Calculated properties

crystal & space group & case & method & remark & result \\
\hline
Ni2LaO4 & I41/a & - & DFT-PBEsol & - & elastic constant C13 133.2 GPa; elastic constant C33 383.6 GPa; elastic constant C44 56.13 GPa; largest spin moment on one atom 0.399 μB; Poisson's ratio (Hill average) 0.368; longitudinal speed of sound in a polycrystal 5.956 km/s \\
WSrBa2S6 & C2/m & - & PET-MAD-S 1.6 (machine-learned potential) & - & lowest optical phonon at the zone centre (negative if imaginary) 36.12 cm⁻¹ \\
Zn6Pd2Pt & C2/m & - & MACE-MPA-0 (machine-learned potential) & without LO-TO splitting & top optical phonon 179 cm-1 \\
CSe2 & Pbcn & at a pressure of 4 GPa & DFT-HSE06 & - & computed band gap 1.8 eV \\
RuO4 & C2/c & +2% equibiaxial strain in (001) & HSE06+D3 & - & computed band gap 3.9 eV \\
SnPt2Y & P63/mmc & uniaxially strained by -3% along [1-100] & PET-OMAD-S (machine-learned potential) & - & energy relative to the unstrained cell 7.894 meV/atom; uniaxial stress, positive in tension -4.279 GPa \\
CoPtMnGe & F-43m & - & DFT-r2SCAN & - & energy of formation -0.4 eV/atom \\
AuNa2K3O2Te & P-4m2 & - & RS-DDH+SOC & - & computed smallest direct gap 3.788 eV \\
MgGaSiN3 & Cc & - & DFT-r2SCAN & doubtful & hole mass (harmonic mean over directions) 1.302 m_e \\
MnCo4Ge6 & I-42m & - & vdW-DF-cx & - & net moment 0.4 μB/atom \\
SnInPd & R3m & - & SevenNet-0 (machine-learned potential) & - & energy of formation -0.3 eV/atom \\
Ni7Hf & P-6m2 & - & DFT-PBEsol & - & energy of formation -0.2 eV/atom \\